With DFT (r2SCAN), we obtain for Sn2GeSi in Pm (-1% uniaxial strain along [001]) an E$_{strained}$ − E$_{unstrained}$ of 1.058 meV atom⁻¹ and a σ (uniaxial, tension positive) of -1.182 GPa.
Calculations on rhombohedral ordered Ge$_{0.7}$Si$_{0.3}$ in R3m, No. 160 (under biaxial strain of +3% in the (0001) plane, other dimensions fixed) with PET-MAD-S 1.6 (machine-learned potential) yield an E$_{strained}$ − E$_{unstrained}$ of 20.20 meV atom⁻¹ and an average of the two in-plane principal stresses (tension taken as positive) of 4.597 GPa.
Calculations on CdZnSn2O6 in R3 (-2.25% biaxial strain in the (10-10) plane, other dimensions held) with MACE-MPA-0+D3(BJ) (machine-learned potential) yield an E$_{strained}$ − E$_{unstrained}$ of 13.11 meV atom⁻¹ and an average of the two in-plane principal stresses (tension taken as positive) of -8.045 GPa.
Calculations on monoclinic Mg$_{3}$Zn$_{3}$SSe$_{5}$ in Cm, No. 8 (+2.25% equibiaxial strain in (001)) with PET-OMAD-S (machine-learned potential) yield an E$_{strained}$ − E$_{unstrained}$ of 7.194 meV atom⁻¹ and an average of the two in-plane principal stresses (tension taken as positive) of 2.094 GPa.
Calculations on CdCl2 in R-3m (+2% biaxial strain in the (0001) plane) with revPBE+D3(BJ) yield an E$_{strained}$ − E$_{unstrained}$ of 3.781 meV atom⁻¹ and an average of the two in-plane principal stresses (tension taken as positive) of 1.210 GPa.
With PBE+D3(BJ), we obtain for trigonal ordered CuIn$_{0.5}$Ga$_{0.5}$O$_{2}$ in P$\bar{3}$m1, No. 164 (+2.4% equibiaxial strain in (10$\bar{1}$0)) an E$_{strained}$ − E$_{unstrained}$ of 12.22 meV atom⁻¹ and an average of the two in-plane principal stresses (tension taken as positive) of 6.255 GPa.
With GFN1-xTB (tight binding), we obtain for monoclinic ordered In$_{0.75}$Al$_{0.25}$N in C2/m, No. 12 ([010] axis strained uniaxially by +2%) an E$_{strained}$ − E$_{unstrained}$ of 2.617 meV atom⁻¹ and a σ (uniaxial, tension positive) of 3.109 GPa.
With PET-OMat-S (machine-learned potential), we obtain for RhCo3Ni4Al8 in P4/mmm (+1.5% shear strain between [110] and [001]) an E$_{strained}$ − E$_{unstrained}$ of 1.059 meV atom⁻¹ and a shear stress component of 1.849 GPa.
With DFT (PBE), we obtain for tetragonal HfGeO$_{4}$ in I4$_{1}$/a, No. 88 ([100] axis strained uniaxially by -0.5%) an E$_{strained}$ − E$_{unstrained}$ of 0.287 meV atom⁻¹ and a σ (uniaxial, tension positive) of -1.547 GPa.
With PBE+D3(BJ), we obtain for w-BN (+2% equibiaxial strain in (0001)) an E$_{strained}$ − E$_{unstrained}$ of 14.94 meV atom⁻¹ and an average of the two in-plane principal stresses (tension taken as positive) of 19.45 GPa.
With DFT (PBEsol), we obtain for T′-phase La$_{2}$CuO$_{4}$ ([100] axis strained uniaxially by +0.5%) an E$_{strained}$ − E$_{unstrained}$ of 0.142 meV atom⁻¹ and a σ (uniaxial, tension positive) of 0.759 GPa.
Calculations on tetragonal Ta$_{4}$N$_{5}$ in I4/m, No. 87 (under biaxial strain of +2% in the (110) plane, other dimensions fixed) with SevenNet-l3i5 (machine-learned potential) yield an E$_{strained}$ − E$_{unstrained}$ of 19.21 meV atom⁻¹ and an average of the two in-plane principal stresses (tension taken as positive) of 12.83 GPa.
Calculations on phenacite-type Ge$_{3}$N$_{4}$ ([0001] axis strained uniaxially by -1%) with PET-MAD-S 1.6 (machine-learned potential) yield an E$_{strained}$ − E$_{unstrained}$ of 1.603 meV atom⁻¹ and a σ (uniaxial, tension positive) of -4.035 GPa.
With PET-MAD-S 1.6 (machine-learned potential), we obtain for a sheet of TiSnS$_{4}$ (under an in-plane biaxial strain of +1.2%) an E$_{strained}$ − E$_{unstrained}$ of 2.979 meV atom⁻¹ and an average in-plane stress (tensile positive) of 1.060 N/m.
Calculations on a sheet of MgI2 (+1.6% uniaxial strain in its plane, at right angles to a shortest lattice vector) with MS2 yield an E$_{strained}$ − E$_{unstrained}$ of 1.132 meV atom⁻¹ and a 2D uniaxial stress σ (positive in tension) of 0.464 N/m.
With PET-OMAD-S+D3(BJ) (machine-learned potential), we obtain for monoclinic ordered AlP$_{0.75}$As$_{0.25}$ in Pm, No. 6 (under biaxial strain of +1.5% in the (100) plane, other dimensions fixed) an E$_{strained}$ − E$_{unstrained}$ of 5.553 meV atom⁻¹ and an average of the two in-plane principal stresses (tension taken as positive) of 2.801 GPa.